DFT results

Task: estimate the DFT (LDA) result for ZrNi4Sb2 (space group No. 136).
Answer: density 9.29 g/cm³, energy above competing phases 104 meV/atom and states at Fermi level 0.87 per eV per atom

Task: estimate the DFT-r2SCAN result for KCu3Rh6O12 (space group No. 189).
Answer: formation energy -0.93 eV/atom